Calculations on wz-AlN:Sr,Ge with 12.5% Sr and 12.5% Ge as percentages of all cation sites (cell and ions relaxed to zero stress, one Al36Sr6Ge6N48 SQS cell, single ferroelectric domain) with r2SCAN+rVV10 (remark: this method missed its lab check) yield a piezoelectric strain constant d33 of 5.1 pm/V, a piezoelectric strain constant d31 of -2.2 pm/V, a piezoelectric strain constant d15 of -4.3 pm/V and a piezoelectric strain coefficient d33,f of a laterally clamped film, along c of 3.68 pm/V.
Calculations on AlN (wurtzite), La content 8.33% of cation sites (cell and ions relaxed to zero stress, one Al44La4N48 SQS cell, single ferroelectric domain) with LDA (remark: the same calculation in r2SCAN+rVV10 missed its lab check) yield a piezoelectric strain constant d33 of 7.4 pm/V, a piezoelectric strain constant d31 of -3.2 pm/V, a piezoelectric strain constant d15 of -5.4 pm/V and a piezoelectric strain coefficient d33,f of a laterally clamped film, along c of 5.15 pm/V.
With LDA, we obtain for wurtzite Al0.83Sc0.17N with In on 2.08% of the cation sites (stress-free, one quasi-random Al39Sc8InN48 cell, single domain) (remark: the same calculation in r2SCAN+rVV10 missed its lab check) a piezoelectric strain constant d33 of 12.0 pm/V, a piezoelectric strain constant d31 of -4.7 pm/V, a piezoelectric strain constant d15 of -3.3 pm/V and a piezoelectric strain coefficient d33,f of a laterally clamped film, along c of 7.53 pm/V.
Calculations on wurtzite AlN with In on 25% of the cation sites (stress-free, one quasi-random Al36In12N48 cell, single domain) with GGA-PBEsol (remark: the same calculation in r2SCAN+rVV10 missed its lab check) yield a piezoelectric strain constant d33 of 5.9 pm/V, a piezoelectric strain constant d31 of -2.7 pm/V, a piezoelectric strain constant d15 of -4.4 pm/V and a piezoelectric strain coefficient d33,f of a laterally clamped film, along c of 4.20 pm/V.
Calculations on scandium-doped wurtzite AlN (50% of cation sites) with dopants filling consecutive basal planes in turn (fully relaxed Al24Sc24N48 supercell, single-domain) with HSE yield a piezoelectric strain constant d33 of 14.7 pm/V, a piezoelectric strain constant d31 of -6.1 pm/V, a piezoelectric strain constant d15 of -4.3 pm/V and a piezoelectric strain coefficient d33,f of a laterally clamped film, along c of 7.67 pm/V.
With GGA-PBEsol, we obtain for B4 Al0.67Sc0.33N with 4.17% As occupancy of the anion site (cell and ions relaxed to zero stress, one Al32Sc16N46As2 SQS cell, single ferroelectric domain) (remark: the same calculation in r2SCAN+rVV10 missed its lab check) a piezoelectric strain constant d33 of 15.7 pm/V, a piezoelectric strain constant d31 of -5.8 pm/V, a piezoelectric strain constant d15 of -3.2 pm/V and a piezoelectric strain coefficient d33,f of a laterally clamped film, along c of 9.59 pm/V.
Calculations on polar Pca2₁ ZrO2 containing La on 12.5% of cation sites together with compensating O-site vacancies on 3.12% of O sites (unstressed, one Zr28La4O62 special quasi-random structure, single-domain, long axis labelled 1, positive 3 along the polarization relative to the fluorite parent phase) with LDA (remark: not checked against measurements; the polar phase is strongly distorted; functionals disagree widely) yield a piezoelectric strain constant d33 of -2.1 pm/V and a piezoelectric strain coefficient d33,f of a laterally clamped film, along c of -0.46 pm/V.
With r²SCAN, we obtain for wurtzite Al0.75Sc0.25N in which Zn replaces 2.08% of the cations and O replaces 2.08% of the anions (cell and ions relaxed to zero stress, one Al35Sc12ZnN47O SQS cell, single ferroelectric domain) (remark: the same calculation in r2SCAN+rVV10 missed its lab check) a piezoelectric strain constant d33 of 13.9 pm/V, a piezoelectric strain constant d31 of -5.2 pm/V, a piezoelectric strain constant d15 of -2.7 pm/V and a piezoelectric strain coefficient d33,f of a laterally clamped film, along c of 8.63 pm/V.
With GGA-PBEsol, we obtain for wurtzite GaN with Mg on 16.7% of the cation sites and Hf on 16.7% of the cation sites (stress-free, one quasi-random Ga32Mg8Hf8N48 cell, single domain) (remark: the same calculation in r2SCAN+rVV10 missed its lab check) a piezoelectric strain constant d33 of 10.4 pm/V, a piezoelectric strain constant d31 of -4.1 pm/V, a piezoelectric strain constant d15 of -3.7 pm/V and a piezoelectric strain coefficient d33,f of a laterally clamped film, along c of 6.71 pm/V.
Calculations on AlN (wurtzite), Gd content 8.33% of cation sites (cell and ions relaxed to zero stress, one Al44Gd4N48 SQS cell, single ferroelectric domain) with HSE (remark: the same calculation in r2SCAN+rVV10 missed its lab check) yield a piezoelectric strain constant d33 of 7.0 pm/V, a piezoelectric strain constant d31 of -2.9 pm/V, a piezoelectric strain constant d15 of -3.2 pm/V and a piezoelectric strain coefficient d33,f of a laterally clamped film, along c of 4.95 pm/V.
Calculations on wz-AlN:Ca,Zr with 4.17% Ca and 4.17% Zr as percentages of all cation sites (cell and ions relaxed to zero stress, one Al44Ca2Zr2N48 SQS cell, single ferroelectric domain) with LDA (remark: the same calculation in r2SCAN+rVV10 missed its lab check) yield a piezoelectric strain constant d33 of 8.8 pm/V, a piezoelectric strain constant d31 of -3.5 pm/V, a piezoelectric strain constant d15 of -3.6 pm/V and a piezoelectric strain coefficient d33,f of a laterally clamped film, along c of 6.04 pm/V.
With GGA-PBEsol, we obtain for Al0.75Sc0.25N (wurtzite), Lu content 2.08% of cation sites (cell and ions relaxed to zero stress, one Al35Sc12LuN48 SQS cell, single ferroelectric domain) (remark: the same calculation in r2SCAN+rVV10 missed its lab check) a piezoelectric strain constant d33 of 18.7 pm/V, a piezoelectric strain constant d31 of -7.0 pm/V, a piezoelectric strain constant d15 of -3.0 pm/V and a piezoelectric strain coefficient d33,f of a laterally clamped film, along c of 10.66 pm/V.
With r²SCAN, we obtain for wz-AlN:Ga,La with 8.33% Ga and 8.33% La as percentages of all cation sites (cell and ions relaxed to zero stress, one Al40Ga4La4N48 SQS cell, single ferroelectric domain) (remark: the same calculation in r2SCAN+rVV10 missed its lab check) a piezoelectric strain constant d33 of 5.9 pm/V, a piezoelectric strain constant d31 of -2.5 pm/V, a piezoelectric strain constant d15 of -5.0 pm/V and a piezoelectric strain coefficient d33,f of a laterally clamped film, along c of 4.34 pm/V.
With LDA, we obtain for polar Pca2₁ ZrO2 containing Pr on 6.25% of cation sites together with compensating O-site vacancies on 1.56% of O sites (unstressed, one Zr30Pr2O63 special quasi-random structure, single-domain, long axis labelled 1, positive 3 along the polarization relative to the fluorite parent phase) (remark: not checked against measurements) a piezoelectric strain constant d33 of -4.3 pm/V, a piezoelectric strain constant d31 of 0.1 pm/V, a piezoelectric strain constant d32 of -3.3 pm/V, a piezoelectric strain constant d15 of -1.9 pm/V, a piezoelectric strain constant d24 of 9.4 pm/V and a piezoelectric strain coefficient d33,f of a laterally clamped film, along c of -5.42 pm/V.
With GGA-PBEsol, we obtain for wurtzite AlN with 8.33% Y on the cation sublattice, the Y atoms occupying only every other basal plane (fully relaxed Al44Y4N48 supercell, single-domain) (remark: the same calculation in r2SCAN+rVV10 missed its lab check) a piezoelectric strain constant d33 of 7.7 pm/V, a piezoelectric strain constant d31 of -3.2 pm/V, a piezoelectric strain constant d15 of -3.9 pm/V and a piezoelectric strain coefficient d33,f of a laterally clamped film, along c of 5.41 pm/V.
Calculations on GaN (wurtzite), B content 4.17% of cation sites (cell and ions relaxed to zero stress, one Ga46B2N48 SQS cell, single ferroelectric domain) with GGA-PBEsol (remark: the same calculation in r2SCAN+rVV10 missed its lab check) yield a piezoelectric strain constant d33 of 2.5 pm/V, a piezoelectric strain constant d31 of -1.3 pm/V, a piezoelectric strain constant d15 of -2.9 pm/V and a piezoelectric strain coefficient d33,f of a laterally clamped film, along c of 1.81 pm/V.
Calculations on wurtzite Al0.67Sc0.33N in which Hf replaces 2.08% of the cations and C replaces 2.08% of the anions (cell and ions relaxed to zero stress, one Al31Sc16HfCN47 SQS cell, single ferroelectric domain) with LDA (remark: the same calculation in r2SCAN+rVV10 missed its lab check) yield a piezoelectric strain constant d33 of 40.4 pm/V, a piezoelectric strain constant d31 of -13.9 pm/V, a piezoelectric strain constant d15 of -2.1 pm/V and a piezoelectric strain coefficient d33,f of a laterally clamped film, along c of 17.99 pm/V.
With LDA, we obtain for the polar Pca2₁ phase of ZrO2 with 6.25 cat.% Al and 3.12 cat.% W (unstressed, one Zr29Al2WO64 special quasi-random structure, single-domain, long axis labelled 1, positive 3 along the polarization relative to the fluorite parent phase) (remark: not checked against measurements; uncertain, as one strain is very soft) a piezoelectric strain constant d33 of -3.7 pm/V, a piezoelectric strain constant d31 of -2.9 pm/V, a piezoelectric strain constant d32 of -2.9 pm/V, a piezoelectric strain constant d15 of -3.6 pm/V and a piezoelectric strain constant d24 of 11.5 pm/V.
With GGA-PBEsol, we obtain for Y–Si co-doped polar o-phase HfO2 (Pca2_1) with Y on 6.25% and Si on 3.12% of cation sites, compensated by vacancies on 1.56% of O sites (unstressed, one Hf29Y2SiO63 special quasi-random structure, single-domain, long axis labelled 1, positive 3 along the polarization relative to the fluorite parent phase) (remark: not checked against measurements) a piezoelectric strain constant d33 of -1.1 pm/V, a piezoelectric strain constant d31 of -1.4 pm/V, a piezoelectric strain constant d32 of -1.8 pm/V, a piezoelectric strain constant d15 of 0.5 pm/V, a piezoelectric strain constant d24 of 9.8 pm/V and a piezoelectric strain coefficient d33,f of a laterally clamped film, along c of -2.12 pm/V.
Calculations on wz-ZnO:Na,Al with 8.33% Na and 8.33% Al as percentages of all cation sites (cell and ions relaxed to zero stress, one Zn40Na4Al4O48 SQS cell, single ferroelectric domain) with r2SCAN+rVV10 (remark: this method missed its lab check) yield a piezoelectric strain constant d33 of 14.6 pm/V, a piezoelectric strain constant d31 of -6.8 pm/V, a piezoelectric strain constant d15 of -13.5 pm/V and a piezoelectric strain coefficient d33,f of a laterally clamped film, along c of 7.05 pm/V.
With GGA-PBEsol, we obtain for wurtzite-type AlN with La substituting 8.33% of the cations in c-axis-oriented columns (fully relaxed Al44La4N48 supercell, single-domain) (remark: the same calculation in r2SCAN+rVV10 missed its lab check) a piezoelectric strain constant d33 of 4.3 pm/V, a piezoelectric strain constant d31 of -2.1 pm/V, a piezoelectric strain constant d15 of -5.8 pm/V and a piezoelectric strain coefficient d33,f of a laterally clamped film, along c of 3.16 pm/V.
Calculations on Al0.75Sc0.25N (wurtzite), Ga content 8.33% of cation sites (cell and ions relaxed to zero stress, one Al32Sc12Ga4N48 SQS cell, single ferroelectric domain) with GGA-PBEsol (remark: the same calculation in r2SCAN+rVV10 missed its lab check) yield a piezoelectric strain constant d33 of 16.1 pm/V, a piezoelectric strain constant d31 of -6.0 pm/V, a piezoelectric strain constant d15 of -3.0 pm/V and a piezoelectric strain coefficient d33,f of a laterally clamped film, along c of 9.51 pm/V.
With LDA, we obtain for B4 AlN with 4.17% P occupancy of the anion site (fully relaxed Al48P2N46 supercell, single-domain) (remark: the same calculation in r2SCAN+rVV10 missed its lab check) a piezoelectric strain constant d33 of 6.0 pm/V, a piezoelectric strain constant d31 of -2.4 pm/V, a piezoelectric strain constant d15 of -3.1 pm/V and a piezoelectric strain coefficient d33,f of a laterally clamped film, along c of 4.57 pm/V.
With HSE, we obtain for wurtzite AlN with Zn on 12.5% of the cation sites and compensating vacancies on 4.17% of the N sites (stress-free, one quasi-random Al42Zn6N46 cell, single domain) (remark: the same calculation in r2SCAN+rVV10 missed its lab check) a piezoelectric strain constant d33 of 5.8 pm/V, a piezoelectric strain constant d31 of -2.4 pm/V, a piezoelectric strain constant d15 of -3.1 pm/V and a piezoelectric strain coefficient d33,f of a laterally clamped film, along c of 4.33 pm/V.
Calculations on wz-Al0.67Sc0.33N:Zn,Ti with 4.17% Zn and 4.17% Ti as percentages of all cation sites (cell and ions relaxed to zero stress, one Al28Sc16Ti2Zn2N48 SQS cell, single ferroelectric domain) with HSE (remark: the same calculation in r2SCAN+rVV10 missed its lab check) yield a piezoelectric strain constant d33 of 27.0 pm/V, a piezoelectric strain constant d31 of -9.5 pm/V, a piezoelectric strain constant d15 of -2.1 pm/V and a piezoelectric strain coefficient d33,f of a laterally clamped film, along c of 13.84 pm/V.
With r²SCAN, we obtain for Hf0.5Zr0.5O2 (polar orthorhombic, Pca2_1) with Sc on 6.25% of cation sites and O-site vacancies of which 1.56% of O sites are compensating and 3.12% uncompensated (unstressed, one Hf15Zr15Sc2O61 special quasi-random structure, single-domain, long axis labelled 1, positive 3 along the polarization relative to the fluorite parent phase) (remark: not checked against measurements) a piezoelectric strain constant d33 of -2.5 pm/V, a piezoelectric strain constant d31 of -2.9 pm/V, a piezoelectric strain constant d32 of -2.0 pm/V, a piezoelectric strain constant d15 of -3.1 pm/V, a piezoelectric strain constant d24 of 7.5 pm/V and a piezoelectric strain coefficient d33,f of a laterally clamped film, along c of -4.01 pm/V.
With LDA, we obtain for Al–Gd co-doped polar o-phase Hf0.5Zr0.5O2 (Pca2_1) with Al on 6.25% and Gd on 6.25% of cation sites, compensated by vacancies on 3.12% of O sites (unstressed, one Hf14Zr14Al2Gd2O62 special quasi-random structure, single-domain, long axis labelled 1, positive 3 along the polarization relative to the fluorite parent phase) (remark: not checked against measurements; uncertain, as one strain is very soft; functionals disagree widely) a piezoelectric strain constant d33 of -16.5 pm/V.
Calculations on ZnO (wurtzite), Mg content 4.17% of cation sites (cell and ions relaxed to zero stress, one Zn46Mg2O48 SQS cell, single ferroelectric domain) with GGA-PBEsol (remark: the same calculation in r2SCAN+rVV10 missed its lab check) yield a piezoelectric strain constant d33 of 12.0 pm/V, a piezoelectric strain constant d31 of -6.0 pm/V, a piezoelectric strain constant d15 of -13.5 pm/V and a piezoelectric strain coefficient d33,f of a laterally clamped film, along c of 5.89 pm/V.
Calculations on polar Pca2₁ HfO2 containing Sr on 6.25% of cation sites together with compensating O-site vacancies on 3.12% of O sites (unstressed, one Hf30Sr2O62 special quasi-random structure, single-domain, long axis labelled 1, positive 3 along the polarization relative to the fluorite parent phase) with r²SCAN (remark: not checked against measurements) yield a piezoelectric strain constant d33 of -1.7 pm/V, a piezoelectric strain constant d31 of -2.9 pm/V, a piezoelectric strain constant d32 of -3.0 pm/V, a piezoelectric strain constant d15 of -5.2 pm/V, a piezoelectric strain constant d24 of 4.9 pm/V and a piezoelectric strain coefficient d33,f of a laterally clamped film, along c of -3.47 pm/V.
With r²SCAN, we obtain for wurtzite ZnO with Al on 12.5% of the cation sites and compensating vacancies on 6.25% of the cation sites (stress-free, one quasi-random Zn39Al6O48 cell, single domain) (remark: the same calculation in r2SCAN+rVV10 missed its lab check) a piezoelectric strain constant d33 of 12.7 pm/V, a piezoelectric strain constant d31 of -6.1 pm/V, a piezoelectric strain constant d15 of -11.7 pm/V and a piezoelectric strain coefficient d33,f of a laterally clamped film, along c of 6.71 pm/V.
Calculations on AlN (wurtzite), Lu content 8.33% of cation sites (cell and ions relaxed to zero stress, one Al44Lu4N48 SQS cell, single ferroelectric domain) with LDA (remark: the same calculation in r2SCAN+rVV10 missed its lab check) yield a piezoelectric strain constant d33 of 8.5 pm/V, a piezoelectric strain constant d31 of -3.5 pm/V, a piezoelectric strain constant d15 of -3.2 pm/V and a piezoelectric strain coefficient d33,f of a laterally clamped film, along c of 5.84 pm/V.
Calculations on polar orthorhombic (Pca21) Hf0.5Zr0.5O2 with Se on 3.12% of the anion sites (unstressed, one Hf16Zr16O62Se2 special quasi-random structure, single-domain, long axis labelled 1, positive 3 along the polarization relative to the fluorite parent phase) with r²SCAN (remark: not checked against measurements) yield a piezoelectric strain constant d33 of -2.5 pm/V, a piezoelectric strain constant d31 of -1.8 pm/V, a piezoelectric strain constant d32 of -4.5 pm/V, a piezoelectric strain constant d15 of -3.6 pm/V, a piezoelectric strain constant d24 of 9.4 pm/V and a piezoelectric strain coefficient d33,f of a laterally clamped film, along c of -4.64 pm/V.